DFT results

formula & case & method & remark & result \\
\hline
F⁻-induced Si–O bond scission in the SiO2 model cluster Si(OH)3-OSiH3 in water & 2 additional explicit water molecules, 1 M etchant, associative mechanism & r2SCAN-D4/SMD//B3LYP-D4 & this method missed its lab check; the change with temperature is unreliable & decadic logarithm of the Eyring–Polanyi rate per bond in s⁻¹ at 80 °C with etchant at 1 mol dm⁻³ 6.0 \\
one Sn interstitial in FSG (SiOF) with 7% F & EF = E_CBM − Eg/2 & DD-PBE0 on r2SCAN geometries & not checked against measurements; the glass is a bond-switching model & charge state with the lowest formation energy 1 e \\
low-density amorphous InGaZnO4 (5.24 g/cm³) & O atom (bonded to 2 Ga and 1 Zn; 3.67 Å from the defect) at interstitial H (charge -1; as H on metal; nearest metals In at 1.7 Å, Ga at 2.7 Å, Zn at 3.0 Å, Zn at 3.3 Å and Ga at 3.5 Å) & DFT (r2SCAN) & not checked against measurements; a learned potential made the glass; usually not the lowest form at this charge; without the cell's charged background, about 0.2 eV higher per unit of positive charge; with the core hole its sign may differ & initial-state O 1s core-level binding energy shift relative to the O average in the defect-free film 0.12 eV; initial-state contribution to the O 1s binding energy shift, referenced to the same atom with no defect present 0.01 eV \\
a-Si3N4 with 4.3 NH2/nm² and 4.3 NH/nm² & reaction NH2* + AcOH → OAc* + NH3 (AcOH = acetic acid), lateral cell area: 1.16 nm² & ωB97M-V//r2SCAN+rVV10 & not checked against measurements; its edge-sharing tetrahedra may be unusually reactive; one patch of a glass that a learned potential made; the slab has a lower form & ΔE, separated reactants → adsorbed products -1.02 eV; ΔEr for non-interacting reactants going to non-interacting products -0.69 eV; byproduct desorption energy, E_des 0.34 eV \\
Si0.5Ge0.5(001)-(2×1) at the Si in-plane lattice parameter (ε = −2.0%), otherwise clean & reaction GeH2* → GeH* + H* (decomposition of an adsorbed fragment; the group's H moves to a surface Ge atom that is bonded to its site) bridging neighbouring atoms of two dimers in one row (Si and Si), 2.36 nm² slab cell & HSE06-D3(BJ)//r2SCAN+rVV10 & r2SCAN+rVV10 missed its lab check on barriers; a state with two lone dangling bonds may have a lower, spin-polarized form; one random arrangement of the alloy; other bonds change too & activation energy of the reverse reaction 1.16 eV \\
clean molybdenum (110) surface & ordered monolayer of the thiol C11H24OS (R-SH → RS* + ½ H2, R = 11-hydroxyundecyl), 4.77 × 10¹⁴ molecules/cm², 1 per cell & optB88-vdW on rev-vdW-DF2 geometries & not checked against measurements; noisy by about 0.05 eV & work function of the bare surface 4.85 eV \\
scission of surface-bound CC(O)CHCO into surface-bound OCCHCO and a carbon adatom on Co(0001) & - & r2SCAN+rVV10//rev-vdW-DF2 & the same calculation in rev-vdW-DF2 missed its lab check & ETS − EIS, with the adsorbed reactant as initial state 0.81 eV \\
(0001) facet of a graphite crystal & one impact of a neutral 14 eV Ar atom, incidence angle 60° from the surface normal, impact parameters 1.42 and 1.17 Å to two top-layer C atoms, slab at 0 K, depth measured from the topmost host atom, positive inward & r2SCAN molecular dynamics & one trajectory, not a mean & projectile KE after 45.6 fs 10.15 eV; projectile KE after 51.2 fs 9.62 eV; projectile KE after 70.3 fs 9.54 eV; projectile KE after 89.4 fs 9.66 eV; projectile KE after 117.9 fs 9.67 eV; projectile KE after 137 fs 9.67 eV \\